Calculated properties

1. HfV2H4 [I41/a], +2% biaxial strain in the (100) plane, other dimensions held: DFT-PBE mean distance to the nearest neighbour 1.854 Å, shortest distance from Hf to its first shell of neighbours 2.062 Å, longest distance from Hf to its first shell of neighbours 2.074 Å
2. InAlAsSb [Pmm2], in the InGaAsSb lattice: DFT-PBE mean distance to the nearest neighbour 2.623 Å, mean distance from the Al site to its 4 nearest neighbours 2.619 Å
3. BaNbSb2 [I4/mmm], on the lattice of BaWSb2: DFT-PBEsol mean distance to the nearest neighbour 2.991 Å, mean distance from the Nb site to its 8 nearest neighbours 2.889 Å
4. Sn$_3$Si$_3$C$_4$Ge$_2$ [Cm], biaxially strained by +3% in the (001) plane, cell otherwise fixed: DFT-PBEsol mean distance to the nearest neighbour 2.079 Å, shortest distance from Ge to its first shell of neighbours 2.336 Å, longest distance from Ge to its first shell of neighbours 2.654 Å